When VPd intermetallic (P4/mmm) is calculated with r2SCAN, the bulk modulus is 146 GPa.
We ran r2SCAN on Ag2ZnAuF6 (silver zinc gold fluoride) (P-1) and found that its volume is 13.7 Å³/atom.
We ran r2SCAN on KScCu2P2 (potassium scandium copper phosphide) (P-3m1) and found that its permittivity at 633 nm (ε1) is 15 and its permittivity at 633 nm (ε2) is 18.
When La3ZnSn3 intermetallic (C2/m) is calculated with r2SCAN, the nearest neighbours (Zn–Sn) is 2.76 Å, the nearest neighbours (Sn–Sn) is 3.03 Å and the nearest neighbours (La–Sn) is 3.25 Å.
When SrCaPdCu intermetallic (Amm2) is calculated with r2SCAN, the plasma frequency is 4.02 eV, the rms Fermi velocity is 6.05 ×10⁵ m/s, the resistivity times mean free path is 20.1 ×10⁻¹⁶ Ω m², the lowest plasma frequency is 3.28 eV, the highest plasma frequency is 4.78 eV and the resistivity times mean free path along best axis is 15.4 ×10⁻¹⁶ Ω m².
When Zr2Nb2Rh intermetallic (I4/mmm) is calculated with r2SCAN, the unscreened plasma energy of free electrons is 4.61 eV, the least unscreened plasma energy over polarisations is 3.06 eV, the lowest plasmon is 10.98 eV, the plasmonic quality −ε1/ε2 at 633 nm is 0.23, the sunlight absorbed by an opaque piece is 35 % and the daylight through a 10 nm film is 18 %.
When Ca2CrO3(PO4) (Cm) is calculated with r2SCAN+U, the field gradient Vzz (Ca) is 2.64 ×10²¹ V/m², the field gradient's asymmetry (Ca) is 0.86, the quadrupole coupling size (Ca) is 2.61 MHz, the highest NQR line (Ca) is 0.515 MHz, the field gradient Vzz (Cr) is 8.20 ×10²¹ V/m² and the field gradient's asymmetry (Cr) is 0.53.
When HoNiSn intermetallic (P-62m) is calculated with r2SCAN, the volume is 19.4 Å³/atom.
We ran r2SCAN on Mg4PdSn2 intermetallic (Cmmm) and found that its permittivity at 633 nm (ε1) is -2.8 and its permittivity at 633 nm (ε2) is 17.
When Cs4AlSbCl12 (P4/mmm) is calculated with r2SCAN+rVV10, the computed band gap with spin-orbit coupling is 0.96 eV.
We ran HSE06 on hexagonal antiperovskite Ba3SbN (P63/mmc) and found that its computed least direct gap is 1.43 eV, its computed band gap with spin-orbit coupling is 1.30 eV and its computed least direct gap with spin-orbit coupling is 1.30 eV.
When Tb2SnS5 (terbium tin sulfide) (Pbam) is calculated with r2SCAN, the bulk modulus is 85 GPa.
We ran r2SCAN on Pt2AuAl2 intermetallic (P4/mbm) (remark: elastically unstable) and found that its density is 13.8 g/cm³.
We ran r2SCAN on Sc2Rh5B4 (Fmmm) and found that its mean Bader charge (Sc) is 1.69 e, its mean Bader charge (Rh) is -0.62 e and its mean Bader charge (B) is -0.07 e.
When La6InBi2Te3 (lanthanum indium bismuth telluride) (C2/m) is calculated with r2SCAN+rVV10, the mean Bader charge (La) is 1.51 e, the mean Bader charge (In) is -1.72 e, the mean Bader charge (Bi) is -1.60 e and the mean Bader charge (Te) is -1.38 e.
When HfTiCoRh intermetallic (F-43m) is calculated with r2SCAN, the states at the Fermi level per eV per atom of its element (Hf 5d) is 0.55, the states at the Fermi level per eV per atom of its element (Ti 3d) is 1.11, the states at the Fermi level per eV per atom of its element (Co 3d) is 0.21 and the states at the Fermi level per eV per atom of its element (Rh 4d) is 0.32.